## methylated amorphous SiO₂ with 2.8 × 10¹⁴ Si-CH₃/cm² and 1.4 × 10¹⁴ OH/cm² (SiOCH model), reaction O-H* + RuCp2 → O-Ru(C5H5)* + CpH (RuCp2 = bis(cyclopentadienyl)ruthenium) at a full inhibitor layer of bis(dimethylamino)dimethylsilane (bound by SiMe2(NMe2)2 + H* → SiC4H12N* + C2H7N; 0.7 per nm²), cell footprint 1.45 nm²
r²SCAN+rVV10 results
remark: one patch of a glass that a learned potential made; the slab may have a lower form
transition-state H–C distance (reacting atoms): 1.34 angstrom
transition-state Ru–O distance (reacting atoms): 2.12 angstrom
transition-state O–H distance (reacting atoms): 1.27 angstrom
shortest reacting Ru–C bond distance in the transition-state structure, of 5: 2.17 angstrom
d(Ru–C)_TS, longest of 5 reacting pairs: 3.07 angstrom